Calculated properties

Q: What does DFT-HSE06 give for BeLiVO4 [I-4, tetragonal] ((100)-plane biaxial strain: +2.25%)?
A: The calculated smallest direct gap is 5.275 eV.

Task: estimate the DFT-PBEsol result for B1 SrO (-1.6% uniaxial deformation along [111]).
Answer: energy relative to the unstrained cell 1.920 meV/atom and uniaxial stress, positive in tension -2.130 GPa

Task: estimate the r2SCAN+rVV10 result for CoPtSe4 [P2/m, monoclinic] (+3% uniaxial deformation along [010]).
Answer: volume 19.3 Å³/atom

Task: estimate the DFT-r2SCAN result for Ga2GeSe [I-42d, tetragonal].
Answer: mean electron effective mass 0.05 m_e

Q: What does r2SCAN+D3(BJ) give for CsTaOI3Br [P1]?
A: The static dielectric constant is 7.8.

Task: estimate the MACE-MPA-0 (machine-learned potential) result for CaScCu2Ga2 [P-3m1, trigonal].
Answer: lowest optical phonon at the zone centre (negative if imaginary) 85.64 cm⁻¹

Q: What does PET-MAD-S 1.6 (machine-learned potential) give for Pd2In2Sn [P-3m1, trigonal]?
A: The elastic constant C44 is 34.67 GPa, the Poisson's ratio (Hill average) is 0.316, the longitudinal speed of sound in a polycrystal is 3.732 km/s, the transverse speed of sound in a polycrystal is 1.937 km/s and the elastic Debye temperature is 236.7 K.

Q: What does DFT-PBEsol give for Ta2Nb2CN [P3m1, trigonal]?
A: The formation energy is -0.79 eV/atom.

Q: What does r2SCAN+rVV10 give for W2AlNi [Pmm2, orthorhombic] (with the lattice vectors of W2IrNi)?
A: The density of states within about 0.2 eV of the Fermi level is 0.837 states/eV per atom and the mean Fermi velocity is 2.748 10⁵ m/s.

Q: What does DFT-PBEsol give for LaYMn2Fe2P4 [C222, orthorhombic]?
A: The lowest optical phonon at the zone centre (negative if imaginary) is 131.6 cm⁻¹.

Task: estimate the DD-RSH-CAM result for ZnInAlS4 [I-4, tetragonal] ((100)-plane biaxial strain: -3%).
Answer: calculated band gap 3.82 eV

Task: estimate the MACE-MPA-0 (machine-learned potential) result for L12 TiNi3 [Pm-3m, cubic].
Answer: bulk modulus 201 GPa

Task: estimate the PET-OMat-S (machine-learned potential) result for ordered Sn0.1Ge0.1Si0.8 [Cm, monoclinic].
Answer: volume 22.0 Å³/atom

Q: What does DFT-PBEsol give for SrMg2N2 [P-3m1, trigonal] (biaxially strained by +2% in the (0001) plane, cell otherwise fixed)?
A: The energy relative to the unstrained cell is 8.144 meV/atom and the mean in-plane stress, positive in tension is 4.468 GPa.

Task: estimate the optB86b-vdW result for Pb4SnSe2Te3 [R3m, rhombohedral].
Answer: calculated band gap 0.41 eV

Q: What does DFT-HSE06 give for Al4N2AsSb [Pmm2, orthorhombic]?
A: The formation energy is -0.47 eV/atom.

Task: estimate the GFN1-xTB (tight binding) result for Rh7Pt [Fm-3m, cubic].
Answer: bulk modulus 182 GPa

Task: estimate the DFT-HSE06 result for Cd3HgZn2Te5Se [Cm].
Answer: calculated band gap 1.22 eV

Task: estimate the DFT-HSE06 result for LiHfPtIn [F-43m, cubic].
Answer: calculated band gap 1.45 eV

Task: estimate the DFT-PBEsol result for Hf2Pt2AlSb [I-42d] (remark: doubtful).
Answer: hole mass (harmonic mean over directions) 0.596 m_e

Q: What does r2SCAN+D3(BJ) give for MgTe [R-3m, rhombohedral] ((0001)-plane biaxial strain: -0.5%) (remark: without LO-TO splitting)?
A: The highest zone-center phonon frequency is 266 cm-1.

Q: What does MACE-MPA-0 (machine-learned potential) give for CsNa2As [R3m, rhombohedral] (remark: without LO-TO splitting)?
A: The highest zone-center phonon frequency is 199 cm-1.

Task: estimate the DFT-HSE06 result for GaAsO4 [Cmmm, orthorhombic].
Answer: calculated band gap 2.74 eV

Q: What does DFT-PBEsol give for B2PSb [R3m, rhombohedral] ((0001)-plane biaxial strain: +1.5%)?
A: The lowest optical phonon at the zone centre (negative if imaginary) is 145.9 cm⁻¹, the mean lattice thermal conductivity at 300 K is 121.0 W/(m K), the lattice thermal conductivity across the c axis at 300 K is 129.9 W/(m K), the lattice thermal conductivity along the c axis at 300 K is 103.2 W/(m K) and the mean lattice thermal conductivity at 300 K with a single isotope of each element is 142.0 W/(m K).

Q: What does DFT-HSE06 give for VW2 [C2/m, monoclinic]?
A: The volume is 14.9 Å³/atom.

Task: estimate the DFT (LDA) result for Ga7N2P5 [R3m] (remark: doubtful: it includes the strain energy of another functional's geometry).
Answer: formation energy -0.34 eV/atom

Q: What does WC give for ordered BaS0.5Te0.5 [P4/mmm, tetragonal]?
A: The volume is 37.3 Å³/atom.

Task: estimate the DFT-PBEsol result for PdSb2 [Pnnm] (+1.2% uniaxial strain along [010]) (remark: without LO-TO splitting).
Answer: highest zone-center phonon frequency 202 cm-1

Task: estimate the r2SCAN0 result for Sr6SnSiO2 [Fm-3m, cubic] (remark: doubtful: it includes the strain energy of another functional's geometry).
Answer: energy of mixing from Sr3SnO and Sr3SiO in the Pm-3m structure 4.647 meV/atom

Q: What does DFT-r2SCAN give for ScAu2AgGa2 [P-3m1]?
A: The density is 10.75 g/cm³, the mean distance to the nearest neighbour is 2.705 Å, the lattice constant a is 4.453 Å, the lattice constant c is 6.174 Å and the mean distance from the Sc site to its 14 nearest neighbours is 3.017 Å.

Task: estimate the Stillinger-Weber (force field) result for CdHgZn2Te4 [Amm2].
Answer: lowest optical phonon at the zone centre (negative if imaginary) 44.49 cm⁻¹

Q: What does DFT-PBEsol give for ScHf4Ti [Amm2, orthorhombic] ((100)-plane biaxial strain: -1.2%)?
A: The density of states within about 0.2 eV of the Fermi level is 0.729 states/eV per atom, the energy relative to the unstrained cell is 3.737 meV/atom and the mean in-plane stress, positive in tension is -2.390 GPa.